With r²SCAN, we obtain for an In atom (bonded to 6 O; 3.33 Å from the defect) at an O vacancy holding one H (charge -1; as H on metal; the missing O was bonded to 2 Ga and 1 Zn; nearest metals Zn at 1.5 Å, Ga at 1.7 Å, Ga at 2.1 Å, In at 3.3 Å and In at 3.8 Å) in low-density a-InGaZnO$_4$ (ρ = 5.24 g/cm³) (remark: such values missed their lab check, which had only other elements; a learned potential made the glass; metals trap two of the electrons, and in HSE06 such forms are almost never as stable as charge +1) a quadrupole coupling C_Q of ¹¹⁵In of -278 MHz and a field-gradient asymmetry η of 0.44.